Computed values

Calculations on MnRb₂F₅ (P4/mmm, #123) with r2SCAN+U yield an electron density of states mass of 23 m_e, an effective density of conduction states at 300 K of 2.8e+21 per cm³, a distance to the next conduction band of its spin of 1.89 eV, a hole mass of 3.0 m_e, a hole density of states mass of 12 m_e and an effective density of valence states at 300 K of 1.1e+21 per cm³.